At the r2SCAN+U level, Tl₂BiFeO₆ [C2/c, monoclinic] shows an average net Bader charge per Tl atom of 1.52 e, an average net Bader charge per Bi atom of 1.89 e, an average net Bader charge per Fe atom of 1.96 e and an average net Bader charge per O atom of -1.15 e.